Simulation summary

r2SCAN+rVV10 gives a surface Ir atom (bonded to 9 Ir, and to O of the adsorbate; level with the adsorbate-free surface's top heavy atom) beside intact adsorbed N2O on bare Ir(111) (coverage 0.98 per nm²) (remark: at best metastable, as a reacted form is lower) a shortest bond length Ir-Ir of 2.69 Å, a longest bond length Ir-Ir of 2.77 Å and a bond length Ir-O (to the adsorbate) of 2.04 Å.
HSE06 on r2SCAN geometries predicts that an O atom (neighbours In at 2.06 Å (which has 5 O), In at 2.11 Å (5 O), In at 2.12 Å (5 O); 2.57 Å from the defect) at an O vacancy holding one H (charge +1; as H on metal; the missing O was bonded to 2 In and 2 Ga; nearest metals Ga at 1.8 Å, Ga at 2.0 Å, In at 2.3 Å, In at 2.4 Å and Ga at 3.4 Å) in a-InGaZnO (In:Ga:Zn = 4:1:1) (remark: such values missed their lab check; a learned potential made the glass) has a quadrupole coupling C_Q of ¹⁷O of 4.94 MHz and a field-gradient asymmetry η of 0.29.
harmonic transition-state theory on rev-vdW-DF2 gives the reaction Si(CH3)2(OCH(CH2N(CH3)2)(CH3))* → dmap* + Si(CH3)2* on Cu(111) (dmap: 1-dimethylamino-2-propoxide) (remark: this method missed its lab check on barriers) a log10 of the forward rate constant in s⁻¹ (200 °C) of 1.6, a log10 of the forward rate constant in s⁻¹ (300 °C) of 3.6, a log10 of the forward rate constant in s⁻¹ (400 °C) of 5.1 and a log10 of the backward rate constant in s⁻¹ (300 °C, per site at unit coverages) of 8.8.
r2SCAN+rVV10 predicts that tetragonal (P42/nmc) HfO2 with Ce on 6.25% of the cation sites, the dopants occupying adjacent cation planes in turn, normal to the b axis of the polar phase (supercell of Hf30Ce2O64, σij = 0 for all components) (remark: this method missed its lab check; functionals disagree widely) has a mean static permittivity (at fixed strain) of 77.2, a lowest principal static permittivity (at fixed strain) of 18.3, a middle principal static permittivity (at fixed strain) of 102.9 and a highest principal static permittivity (at fixed strain) of 110.3.
PBE0-D3(BJ)//ωB97X-D3(BJ) predicts that the gas-phase formation of GeH3Cl and AlHCl2 from GeH4 and AlCl3 via ligand exchange (remark: not checked against measurements; the saddle lies below the separated products) has an activation enthalpy at 298 K (from separated reactants, singlet path) of 67.3 kJ/mol.
DD-r2SCAN predicts that gallium substituting for silicon in β-silicon nitride (most favourable atomic arrangement for each defect charge) (remark: not checked against measurements) has a relaxation volume (charge 0) of 6.8 Å³.
ωB97M-V/SMD//B3LYP-D4 gives the reaction in which Br2 in water oxidizes the gallium–arsenic bond of the GaAs model cluster GaCl2(H2O)-AsH2 (3 more waters included explicitly, 1 mol dm⁻³ etchant, oxidation proceeds stepwise) (remark: this method missed its lab check; no saddle was found, so a constrained structure stands in for it; includes the metal's uptake of water; the metal may hold too few waters) a Gibbs energy of the third transition state relative to the separated reactants (As-Br forms and H transfer, 25 °C) of -76.3 kJ/mol.
ωB97M-V//ωB97X-D3(BJ) predicts that the gas-phase dissociative ionization e⁻ + TeO(OH)2 → TeO(OH) + OH⁺ + 2 e⁻ (remark: not checked against measurements) has a thermochemical threshold energy at 0 K of 16.13 eV.
DFT-HSE06 predicts that the nitrogen interstitial adjacent to nitrogen substituting for carbon in 4H-silicon carbide (4H polytype, charge +1, spin 1/2, on the quasi-cubic site of C, about Cs symmetry, nucleus: N with 4 Si at 1.85 to 1.92 Å, part of the defect, 3.78 Å from the atom with the most spin) has a net p spin on the atom (in its PAW sphere) of 0.007 electrons.
B2GP-PLYP-D3(BJ)//ωB97X-D3(BJ) gives the ScCl2(PH3) + Cl⁻ channel of DEA to gaseous ScCl3(PH3) (remark: not checked against measurements) a thermochemical threshold energy at 0 K of 1.90 eV.
transition-state theory on optB88-vdW//r2SCAN+rVV10 predicts that tetraisopropoxohafnium adsorbed on a full inhibitor layer of acetylacetone (enol) (bound by Hacac → C5H7O2* + ½ H2; 2.7 per nm²) on bare W(110) (1.48 nm² cell) (remark: not checked against measurements; with estimated vibrations) has a Arrhenius activation energy of molecular desorption (250 °C) of 1.04 eV, a log10 of the rate constant of molecular desorption in s⁻¹ (150 °C) of 7.5, a log10 of the rate constant of molecular desorption in s⁻¹ (250 °C) of 9.9 and a log10 of the rate constant of molecular desorption in s⁻¹ (350 °C) of 11.5.
PBEsol on r2SCAN+rVV10 geometries predicts that an unsupported (0001) nanosheet of 10 cation layers taken from the wurtzite polymorph of ZnO (P6_3mc) (pristine surface) (remark: not checked against measurements; the relaxation didn't fully converge; unsure, as the film's gap is nearly or fully closed in r2SCAN+rVV10; includes the effect of the field from its faces' net charge) has an excess energy per surface area (mean of both faces, relative to the crystal) of 1.800 J/m² and an energy relative to the bulk wurtzite (P63mc) phase of 203.0 meV per cation.
RPBE on rescaled r2SCAN geometries predicts that a freestanding 1.21-nm-thick (100)-oriented thin film of niobium arsenide [I41md, no. 109] (7 atomic layers thick, [001] transport direction, T = 300 K) (remark: not checked against measurements; functionals differ widely on its moments; very sensitive to the Fermi level) has a ballistic conductance per width of 1.71 G₀/nm, a ballistic conductance per cross-sectional area of 0.108 ×10¹⁵ S/m², a ratio to the bulk's ballistic conductance per area of 4.89, a ratio to the bulk's conductivity (at the same constant relaxation time) of 2.83 and a share of the ballistic conductance in the majority spin channel of 49 %.
RPBE ΔSCF on r2SCAN+rVV10 geometries gives a C atom (in C2H5; bonded to 2 H and C, and to 2 Ru of the surface) of reacted EtI (split into C2H5 (on Ru) and I (on Ru)) on bare Ru(0001) surface (surface coverage 0.99 nm⁻²) (remark: its lab check passed, but had no case like this; other products may be lower) a core-level C 1s binding energy (from the Fermi level, calibrated to one measured line) of 284.02 eV.
r2SCAN on r2SCAN+rVV10 geometries gives intact adsorbed HBr on clean (-111) face of HfO2 in the monoclinic phase (surface coverage 0.76 nm⁻²) (remark: at best metastable, as a reacted form is lower) a shift of the vacuum level by the adsorbate (relative to the adsorbate-free surface) of -0.33 eV.
transition-state theory on ωB97M-V//r2SCAN+rVV10 predicts that the reaction [C2H3O2]* + Ru(tmm)(CO)3 → [C2H3O2]Ru(tmm)(CO)2* + CO (Ru(tmm)(CO)3 = tricarbonyl(trimethylenemethane)ruthenium) at a full inhibitor layer of acetic acid (bound by AcOH + OH* → C2H3O2* + H2O; 3.4 per nm²) on amorphous SiO2 with 4.1 OH per nm² (1.45 nm² cell, gas at 10 Pa) (remark: not checked against measurements; an unconfirmed saddle; one patch of a glass that a learned potential made; the slab has a lower form; with estimated vibrations) has a Arrhenius activation energy of the reaction from the adsorbed state (250 °C) of 1.67 eV, a log10 of the rate constant of the reaction from the adsorbed state in s⁻¹ (250 °C) of -4.2, a log10 of the reverse rate constant in s⁻¹ (250 °C) of 7.0 and a log10 of the reaction probability per collision (250 °C) of -16.5.
DFT-r2SCAN gives an O atom (bonded to 1 In, 1 Ga and 2 Zn; 3.16 Å from the defect) at interstitial H (charge -1; as H on metal; nearest metals Zn at 1.6 Å, Zn at 2.0 Å, In at 2.7 Å, Ga at 2.8 Å and Zn at 3.1 Å) in amorphous InGaZnO4 cooled from the melt at 270 K/ps (remark: such values missed their lab check; a learned potential made the glass; usually not the lowest form at this charge; includes a lasting rearrangement of the glass) a quadrupole coupling C_Q of ¹⁷O of 2.39 MHz and a field-gradient asymmetry η of 0.85.
PBEsol with a finer k-mesh on r2SCAN+rVV10 geometries gives a polar Pca2_1 Hf0.5Zr0.5O2(111) slab between the (0001) faces of two ruthenium electrodes shorted together (6 cation planes thick, ordered alloy, hcp Ru strained to fit the film, abrupt single-domain model, polarization counted from cubic fluorite, with 1/2 O removed and 1/2 N added for each outermost cation at its top interface) (remark: not checked against measurements) an energy difference between the polarities (polarized up minus down) of -0.26 J/m².
binary-encounter-Bethe (BEB) theory on Hartree-Fock orbitals with an ωB97M-V threshold gives gaseous BH(OiPr) (name: hydrido(isopropoxo)boron) (remark: not checked against measurements) a total electron-impact ionization cross section at 50 eV of 10.5 Å², a total electron-impact ionization cross section at 70 eV of 11.3 Å², a total electron-impact ionization cross section at 100 eV of 11.1 Å², a total electron-impact ionization cross section at 200 eV of 8.94 Å², a total electron-impact ionization cross section at 500 eV of 5.30 Å² and a total electron-impact ionization cross section at 1000 eV of 3.23 Å².
HSE06+rVV10 on r2SCAN+rVV10 geometries gives one Pt atom on free-standing pristine monolayer 1T-PtS2 (remark: not checked against measurements) a barrier to pass through the sheet from where it lands of 3.19 eV.
optB88-vdW//rev-vdW-DF2 predicts that the CHCHCHCHCHC/Rh(111) adsorption system (remark: the same calculation in rev-vdW-DF2 missed its lab check) has a formation energy (against CH4(g) and H2(g)) of 5.33 eV.
RPBE//rev-vdW-DF2 predicts that A15 trimolybdenum silicide [Pm-3n, no. 223] has a harmonic enthalpy of formation at 298 K of -0.311 eV/atom.
DFT-HSE06 predicts that antimony substituting for sulfur in 2H-molybdenum disulfide [P63/mmc, no. 194] has a distance from the Sb atom to its nearest neighbour, Mo (charge -1) of 2.69 Å and a displacement of the Sb atom from the lattice site (charge -1) of 0.35 Å.
r2SCAN+rVV10 predicts that a surface O atom (bonded to H and 2 Al, and to Hf of the adsorbate; donating 2 H bonds to O; 0.2 Å above the adsorbate-free surface's top heavy atom) beside intact adsorbed Hf(OiPr)4 on (0001)-oriented α-Al2O3 with its surface hydroxylated to 15.3 bridging OH per nm² (surface coverage 0.73 nm⁻²) has a bond length O-H of 0.98 Å, a shortest bond length O-Al of 1.90 Å, a longest bond length O-Al of 2.19 Å, a bond length O-Hf (to the adsorbate) of 2.29 Å and a shortest hydrogen-bond length from H to its acceptor (donated to O) of 1.98 Å.
scalar-relativistic r2SCAN predicts that a single gas-phase pair of neutral Y and Cs atoms (most stable electronic state found within the spin-unrestricted approach) has a net number of unpaired spins (0.35 Å apart) of 2, a net number of unpaired spins (0.4 Å apart) of 2, a net number of unpaired spins (0.45 Å apart) of 2, a net number of unpaired spins (0.5 Å apart) of 2, a net number of unpaired spins (0.7 Å apart) of 0.00 and a net number of unpaired spins (0.8 Å apart) of 0.00.
HSE06 on r2SCAN geometries gives an In atom (bonded to 6 O; 2.77 Å from the defect) at interstitial H (charge -1; as a hydroxyl; nearest metals In at 2.7 Å, In at 2.8 Å, In at 2.8 Å, Ga at 2.9 Å and Zn at 3.3 Å) in a-InGaZnO (In:Ga:Zn = 3:1:2) (remark: such values missed their lab check, which had only other elements; a learned potential made the glass; it may ionize in a larger cell; metals trap two of the electrons, and in HSE06 such forms are almost never as stable as charge +1) a quadrupole coupling C_Q of ¹¹⁵In of 167 MHz.
HISS gives a vacant O site with 2 N occupying 2 adjacent O sites, near the amorphous SiO2/amorphous InGaZnO4 interface (d_int = 0.8 Å (in a-InGaZnO4, from interface #1)) (remark: one site in one model; a lower structure may be missing; includes a wider rearrangement of the stack; an unsure charge correction; not checked against measurements) a passivation reaction energy (negative if exothermic) exchanging atoms with N2 molecules and O2 molecules (Fermi level at mid-gap of amorphous InGaZnO4) of 7.81 eV.
ωB97X-D3(BJ) predicts that gaseous YCl2I⁻ (doublet, anion of: dichloroiodoyttrium) has a Y-Cl distance (center to ligand) of 2.501 Å, a Y-I distance of 2.860 Å, a Cl-Y-Cl angle of 116 degrees and a Cl-Y-I angle of 117 degrees.
r2SCAN ΔSCF on HSE06 geometries gives a Si atom (bonded to 3 Si at 2.35 to 2.40 Å; 2.2 Å from the defect's centre; 4.6 Å into the Si from the interface) at a Si vacancy (charge -1; spin moment 1 μB; 4.8 Å into the Si from the interface) in a stack of SiO2 on Si(110) (remark: atoms' shifts narrowly missed their lab check; one small model of the interface; the mean of any spin-split line; includes a move of the unpaired electrons, which photoemission may not show; the frozen core made Si's shifts 12% too large in test molecules) a core-level Si 2p binding-energy shift (relative to the mean line inside the Si without the defect) of -0.92 eV.
PBEsol ΔSCF on r2SCAN+rVV10 geometries gives a Hf atom (in Cl3Hf; bonded to 3 Cl, and to Si of the surface) of the adsorbed product of the step Si-H* + HfCl4 → Si-HfCl3* + HCl on hydrogen-passivated Si(110) surface with one H per outermost Si atom (surface coverage 0.80 nm⁻²) (remark: its lab check passed, but had no case like this; its calibration, in a metal, may not carry over; the product may have lower forms; less sure, as electrons probably drifted into a level that the hole pulls down; less sure for a transition metal in a compound) a core-level Hf 4f7/2 binding energy (from the vacuum level of the adsorbate-free surface, calibrated to one measured line) of 21.38 eV.
PBEsol on HSE06 geometries gives interstitial H (charge -1; 2.2 Å into the amorphous SiO2 from the Si/SiO2 interface at the channel's upper face; nearest its centre are H at 0.0 Å, Si at 1.5 Å and O at 2.5 Å) in a stack of HfO2/SiO2 bilayer on (001) silicon (remark: atoms' shifts narrowly missed their lab check; one small model of the interface; includes a wider rearrangement of the stack) an initial-state Si 2p binding-energy shift caused by the defect (one atom 1.5 Å from the defect's centre) of -0.36 eV, an initial-state O 1s binding-energy shift caused by the defect (mean over 3 atoms 2.5 Å from the defect's centre) of -0.05 eV, an initial-state O 1s binding-energy shift caused by the defect (one atom 2.6 Å from the defect's centre) of 0.00 eV, an initial-state O 1s binding-energy shift caused by the defect (one atom 3.1 Å from the defect's centre, the lower in value of 2 sorts there) of -0.06 eV, an initial-state O 1s binding-energy shift caused by the defect (one atom 3.1 Å from the defect's centre, the higher in value of 2 sorts there) of 0.05 eV and an initial-state O 1s binding-energy shift caused by the defect (one atom 3.2 Å from the defect's centre) of -0.13 eV.
DD-RSH-CAM predicts that interstitial B in AlSb [F-43m] (remark: a lower state may be missing; a further charge may be stable; this method missed its lab check) has a lowest stable charge of -1 e.